Computed values

1. ZrO2, (010) film, about 8 Å thick: PBE electron affinity χ 1.67 eV
2. KNaTe (Pnma, #62), (001) facet, 14.1 Å thick: PBE electron affinity χ 1.75 eV